[DFT-PBEsol] cubic perovskite CsCdF3 (No. 221), +1% equibiaxial strain in (111) (remark: doubtful): directionally averaged hole effective mass (harmonic mean) = 1.028 m_0
[DFT-PBEsol] TiSe2, sheet: work function = 5.3 eV